{"formula": "C20H8F6O6", "sg": "P-1, No. 2", "xc": "HSE06", "calculated band gap [eV]": 4.69}
{"formula": "SrPdSnSb", "sg": "Cmcm, No. 63", "xc": "r2SCAN+rVV10", "calculated band gap [eV]": 0.00}
{"formula": "C12H14N2O2S", "sg": "P21", "xc": "HSE06", "calculated band gap [eV]": 4.69}
{"formula": "Ti2MnCo5B2", "sg": "P4/mbm, No. 127", "xc": "r²SCAN", "calculated band gap [eV]": 0.00}
{"formula": "Sc2TiO5", "sg": "Cmcm", "xc": "HSE06", "calculated band gap [eV]": 4.92}
{"formula": "Ba6SbS4", "sg": "Cmcm, No. 63", "xc": "HSE06", "calculated band gap [eV]": 0.00}
{"formula": "Li2CuUSe4", "sg": "P2/m, No. 10", "xc": "HSE06", "calculated band gap [eV]": 0.29}
{"formula": "C4H32N2O20P4Zn", "sg": "P-1, No. 2", "xc": "HSE06", "calculated band gap [eV]": 7.20}